{"formula": "hydroxylated monoclinic ZrO2(-111), with 4.5 bridging OH per nm²", "case": "surface Zr atom (bonded to 6 O, and to O of the adsorbate; 1.6 Å below the adsorbate-free surface's top heavy atom) beside intact adsorbed Mo(CO)6, coverage 0.75 per nm²", "xc": "PBEsol ΔSCF on r2SCAN+rVV10 geometries", "remark": "its lab check passed, but had no case like this; its calibration, in a metal, may not carry over; less sure for a transition metal in a compound", "core-level Zr 3d5/2 binding energy (from the vacuum level of the adsorbate-free surface, calibrated to one measured line) [eV]": 185.60}